{"formula": "Al2 La1 Mg1 Pt4(11-20) surface", "sg": "R-3m", "case": "4.3 Å film", "xc": "DFT-PBEsol", "surface formation energy [J m-2]": 1.42}
{"formula": "Al1 C1 Nb1 Zr1(11-20) surface", "sg": "P-6m2", "case": "6.3 Å film", "xc": "r2SCAN+rVV10", "surface formation energy [J m-2]": 2.51}
{"formula": "Au3 Sb2(11-20) surface", "sg": "R-3m", "case": "4.0 Å film", "xc": "rev-vdW-DF2", "remark": "doubtful: it includes the strain energy of another functional's geometry", "surface formation energy [J m-2]": 0.85}
{"formula": "ScZr2Au6", "sg": "C2/m", "case": "(010) surface, 23.0 Å film", "xc": "r2SCAN+SOC", "remark": "doubtful: it includes the strain energy of another functional's geometry", "surface formation energy [J m-2]": 1.04}
{"formula": "Mo2 V2 W1(10-11) surface", "sg": "R-3m", "case": "3.6 Å film", "xc": "DFT-r2SCAN", "surface formation energy [J m-2]": 3.22}
{"formula": "A15 Fe(001) surface", "case": "11.6 Å film", "xc": "r2SCAN+rVV10", "remark": "doubtful: it includes the strain energy of another functional's geometry", "surface formation energy [J m-2]": 2.71, "expt.": "Fe (Im-3m): mean surface energy 1.95 J/m²"}
{"formula": "In1 Zr2(10-10) surface", "sg": "P63/mmc", "case": "8.7 Å film", "xc": "vdW-DF3-opt1", "surface formation energy [J m-2]": 1.90}
{"formula": "Ag1 H1 S1(110) surface", "sg": "Ama2", "case": "6.5 Å film", "xc": "DFT-PBEsol", "surface formation energy [J m-2]": 0.13}
{"formula": "Co3 Fe2 Ni4(001) surface", "sg": "C2/m", "case": "10.5 Å film", "xc": "DFT-r2SCAN", "surface formation energy [J m-2]": 2.49}
{"formula": "Br4 Cs2 I2 Tc1(100) surface", "sg": "I4/mmm", "case": "11.7 Å film", "xc": "PET-OMAD-S (machine-learned potential)", "surface formation energy [J m-2]": 0.11}
{"formula": "Ni3Cu5In4", "sg": "P-3m1", "case": "(10-10) surface, 3.7 Å film", "xc": "DFT-PBEsol", "surface formation energy [J m-2]": 1.35}
{"formula": "Ti2NbZn", "sg": "I4/mmm", "case": "(100) surface, 7.9 Å film", "xc": "r2SCAN+SOC", "surface formation energy [J m-2]": 2.01}
{"formula": "Au4 Pd3(010) surface", "sg": "Immm", "case": "7.9 Å film", "xc": "optB88-vdW", "remark": "doubtful: it includes the strain energy of another functional's geometry", "surface formation energy [J m-2]": 1.54}
{"formula": "Ga6 Hf1 Ti5(001) surface", "sg": "Immm", "case": "17.9 Å film", "xc": "DFT-HSE06", "remark": "doubtful: it includes the strain energy of another functional's geometry", "surface formation energy [J m-2]": 1.73}
{"formula": "Fe2 Nb1 Ti3(110) surface", "sg": "P4/mmm", "case": "4.1 Å film", "xc": "DFT (LDA)", "remark": "doubtful: it includes the strain energy of another functional's geometry", "surface formation energy [J m-2]": 2.51}
{"formula": "W2Al", "sg": "P-3m1", "case": "(11-20) surface, 8.9 Å film", "xc": "SevenNet-l3i5 (machine-learned potential)", "surface formation energy [J m-2]": 2.71}
{"formula": "Cd1 Cl6 K1 Sb1(11-20) surface", "sg": "P312", "case": "6.8 Å film", "xc": "DFT-r2SCAN", "surface formation energy [J m-2]": 0.12}
{"formula": "Al2 As2 B1 P1(11-20) surface", "sg": "P3m1", "case": "5.6 Å film", "xc": "DFT (LDA)", "remark": "doubtful: it includes the strain energy of another functional's geometry", "surface formation energy [J m-2]": 0.52}
{"formula": "Ag1 Ca4 Pd1(110) surface", "sg": "P4/mcc", "case": "10.4 Å film", "xc": "mBEEF", "remark": "doubtful: it includes the strain energy of another functional's geometry", "surface formation energy [J m-2]": 0.59}
{"formula": "Li2 S4 Si1 Zn1(100) surface", "sg": "I-4", "case": "11.1 Å film", "xc": "DFT-HSE06", "surface formation energy [J m-2]": 0.56}
{"formula": "Ag1 Y4 Zn1(110) surface", "sg": "P4/mmm", "case": "5.0 Å film", "xc": "WC", "remark": "doubtful: it includes the strain energy of another functional's geometry", "surface formation energy [J m-2]": 1.00}
{"formula": "In3 Ru1 Y2(10-10) surface", "sg": "P63/mmc", "case": "15.0 Å film", "xc": "DFT (LDA)", "remark": "doubtful: it includes the strain energy of another functional's geometry", "surface formation energy [J m-2]": 1.23}
{"formula": "Fe4 Ni1 Pt3(110) surface", "sg": "P4/mmm", "case": "5.6 Å film", "xc": "DFT (LDA)", "remark": "doubtful: it includes the strain energy of another functional's geometry", "surface formation energy [J m-2]": 3.01}
{"formula": "Fe8 Mn1(110) surface", "sg": "I4/mmm", "case": "5.9 Å film", "xc": "MEAM (force field)", "surface formation energy [J m-2]": 2.34}